At the r²SCAN-D4//ωB97X-D3(BJ) level, the gas-phase dissociative ionization e⁻ + Ti(NEt2)4 → Ti(NEt2)3 + NEt2⁺ (rearranged) + 2 e⁻ (remark: not checked against measurements) shows a thermochemical threshold Eth(0 K) of 8.47 eV.